Within r2SCAN ΔSCF on r2SCAN+rVV10 geometries, a Br atom (bonded to Si; one of 2 alike) of intact adsorbed SiBr4 on bare, unpassivated (110) RuAl (coverage 1.00 per nm²) (remark: not checked against measurements; at best metastable, as a reacted form is lower) is found to have a Br 3d5/2 XPS shift due to initial-state effects, relative to Si-bound Br in SiBr4 vapor, after adding the work function of the surface without adsorbate of 0.83 eV.